With PBEsol, we obtain for AuMn [#221] a density of states N(E) averaged over approximately EF ± 0.4 eV of 0.593 states/eV per atom and a maximum local spin moment of 3.752 μ_B. In experiments on AuMn (CsCl type, tetragonally distorted at room temperature, P4/mmm), the ordered moment is 4.6 μB (for Mn, extrapolated to 0 K).
Calculations on HfTi5C3N3 [Cm] (+2.4% biaxial strain in the (100) plane) with AM05 yield a density of states N(E) averaged over approximately EF ± 0.4 eV of 0.323 states/eV per atom.